DFT results

RbNa2Sc3Se6 (Cm) was studied in HSE06 hybrid DFT, where its heat of formation equals -1.75 eV atom⁻¹.
Within r2SCAN meta-GGA, ordered BaZnGe0.5Sn0.5 (P-6m2) is found to have an electronic DOS in a window of about ±0.2 eV centered on the Fermi energy of 0.227 states/eV per atom, a direction-averaged Drude plasma frequency of 1.928 eV, an ωp (basal plane) of 2.254 eV, a ρ0λ averaged over transport directions of 65.47 10⁻¹⁶ Ω m², a (ρλ)_ab of 50.25 10⁻¹⁶ Ω m² and a ρ0 × λ (∥ c) of 166.1 10⁻¹⁶ Ω m².
CsZnSbBr6 (P312) was studied in PET-OMat-S (machine-learned potential), where its heat of formation equals -1.11 eV atom⁻¹.
Within r²SCAN+rVV10, GeSb2Se4 (R-3m) (-2.25% uniaxial strain along [0001]) is found to have an E(ε) − E(0) of 1.646 meV atom⁻¹ and an axial stress under uniaxial loading (tensile positive) of -0.937 GPa.
ordered In2.5Ga0.5N2As (P1) was studied in HSE06 hybrid DFT, where its heat of formation equals 0.03 eV atom⁻¹.
Within r2SCAN meta-GGA, ordered Cd0.5Hg0.5C2N2SeS (C2) (remark: doubtful: two programs disagree under PBEsol) is found to have a lattice parameter b of 4.433 angstrom.
ordered Si1.5Ge0.5N2O (P1) was studied in MS1, where its theoretical energy gap equals 4.86 eV.
Within HSE06 hybrid DFT, CaCoAgGe2 (F222) (remark: doubtful) is found to have a V/N of 19.3 Å3/atom.
Within DFT-LDA, Ga3AlAs3Sb (R3m) (+2.4% shear strain between [0001] and [1-100]) is found to have an E(ε) − E(0) of 1.496 meV atom⁻¹ and a τ of 0.852 GPa.
1T-titanium ditelluride (P-3m1) (+1.5% shear, axes [1-100] and [11-20]) was studied in DFT-LDA (remark: without LO-TO splitting), where its maximum zone-center phonon frequency (no LO-TO splitting) equals 278 cm^-1.
Within rev-vdW-DF2, AsOCl (arsenic oxychloride) (P4/nmm) is found to have a hole effective mass (harmonic mean over directions) of 0.894 m0.
Mg2Hg4Se5S (Cm) was studied in DFT (PBEsol) (remark: doubtful: it relaxed to a cell whose proportions differ from the given one's by over 8%), where its V/N equals 27.2 Å3/atom.
Within HSE06 hybrid DFT, Mg3BN3 (P63/mmc) (at 4 GPa) is found to have a theoretical smallest valence-to-conduction band gap at the same k-point of 2.646 eV.
Within HISS, Ti2Bi (I4/mmm) is found to have a V/N of 19.6 Å3/atom.
RbCdIrBr4Cl2 (C2) (under biaxial strain of +1.2% in the (100) plane) was studied in TASK, where its theoretical smallest valence-to-conduction band gap at the same k-point equals 2.617 eV.
ordered SrMnSn0.25Ge0.75 (I4mm) was studied in DFT (PBEsol) (remark: not the ground state), where its isotropic Poisson ratio (VRH) equals 0.239, its aggregate compressional wave velocity VP equals 3.622 km/s, its transverse acoustic velocity vT in polycrystalline form equals 2.120 km/s and its Debye temperature from elastic constants equals 244.0 K.
Within r2SCAN meta-GGA, Hf3VC2Si2 (P3m1) is found to have a density ρ of 9.590 g/cm^3, a ⟨dNN⟩ of 2.329 angstrom, a lattice parameter along the a axis of 3.208 angstrom, a length of lattice vector c of 12.95 angstrom and an average nearest-neighbor distance at the 3-coordinate V site of 2.122 angstrom.
K2Li2TiSe4 (C222) was studied in HSE06 hybrid DFT, where its theoretical energy gap equals 2.70 eV.
CuBi2VO6 (C2/m) was studied in HSE06 hybrid DFT (remark: doubtful: a missing or small moment may come from starting with too little spin, or none), where its theoretical smallest valence-to-conduction band gap at the same k-point equals 0.976 eV.
CsMnSe2 (I-4m2) was studied in DFT (PBEsol), where its V/N equals 28.8 Å3/atom.
Within GFN1-xTB (tight binding), Al6NP5 (Pmm2) is found to have a K0 of 71 GPa.
Within DFT (PBEsol), ZrMoPt4 (Pmmm) is found to have a lowest q = 0 optical phonon frequency ν_opt (minus sign if imaginary) of 73.52 cm^-1.
RbAg2H2F (I4/mmm) was studied in SevenNet-l3i5 (machine-learned potential), where its heat of formation equals -0.39 eV atom⁻¹.
TiNbGaC (P-6m2) was studied in DFT (PBEsol), where its elastic constant C33 equals 287.5 GPa, its elastic constant C44 equals 131.6 GPa, its isotropic Poisson ratio (VRH) equals 0.232, its aggregate compressional wave velocity VP equals 6.959 km/s, its transverse acoustic velocity vT in polycrystalline form equals 4.112 km/s and its Debye temperature from elastic constants equals 567.2 K.